Calculated properties

Q: What does r2SCAN meta-GGA give for tungsten aluminum boride MAB phase?
A: The room-temperature resistivity is 20.0 uOhm cm.

Task: estimate the r2SCAN meta-GGA result for ScZr3Sn2C2 [P3m1].
Answer: room-temperature resistivity 23.0 uOhm cm

Q: What does r2SCAN meta-GGA give for intermetallic LaNi [Cmcm]?
A: The room-temperature resistivity is 43.0 uOhm cm.

Q: What does PBEsol with spin–orbit coupling give for IrSn2 [Fm-3m]?
A: The room-temperature resistivity is 18.0 uOhm cm.